DFT results

Formula & Symmetry & Method & Result \\
\hline
monoclinic Ba$_2$CoTiO$_6$ & C2/m, #12 & HSE06 & calculated minimum direct energy gap 2.05 eV \\
Cd2ScNbO6 & P21/c & r2SCAN & density-of-states mass of conduction electrons 0.45 mₑ; effective density of states for electrons at T = 300 K 7.6e+18 per cm³; energy separation between the two lowest conduction bands 0.17 eV; hole mass 5.2 mₑ; m*$_{DOS}$,h 7.0 mₑ; effective density of states at the valence band edge at 300 K 4.6e+20 per cm³ \\
triclinic ordered VI$_{0.5}$Br$_{2.5}$ & P1, #1 & r²SCAN+U+rVV10 shifted to the HSE06 gap & n (λ = 589 nm, E at 30° to c) 2.23; n(589 nm) at 27° from the b axis 2.31; RI at 589 nm (vibration direction 42° from a) 2.60 \\
orthorhombic LiRaYO$_3$ & Cmcm, #63 & r2SCAN & main component V$_{zz}$ of the EFG tensor at Y 7.42 ×10²¹ V/m²; asymmetry parameter of the electric field gradient at Y 0.03 \\